First-principles data

crystal  system  theory  result
gas-phase ligand exchange between Ta(C2H5)(CH3)3Cl and Zn(C2H5)2 to form Ta(C2H5)2(CH3)3 and Zn(C2H5)Cl  -  ωB97X-D3(BJ)  r(Ta–Cl) of the reacting bond in the first reactant 2.37 Å; BO_Mayer(Ta–Cl) of the reacting bond in reactant 1 1.06; Hirshfeld charge of Ta in the first reactant 0.71 e; length of the reacting Zn–C bond in the second reactant 1.96 Å; second-reactant Mayer bond order for the Zn–C bond that undergoes reaction 0.97; Hirshfeld partial charge on the Zn atom of the second reactant 0.48 e
pre-reaction complex of the gas-phase insertion Ta(CH3)3Cl2 + SiCl2 → Ta(SiCl3)(CH3)3Cl  spin multiplicity 1  ωB97X-D3(BJ)  scissile Ta–Cl bond distance 2.47 Å; Ta-Cl Mayer bond order (bond broken by the reaction) 0.69; r_Ta–Si (bond formed during the reaction) 3.68 Å; Mayer bond index of the Ta-Si bond that the reaction creates 0.02; r_Si–Cl (bond formed during the reaction) 2.44 Å; Mayer bond index of the Si-Cl bond that the reaction creates 0.52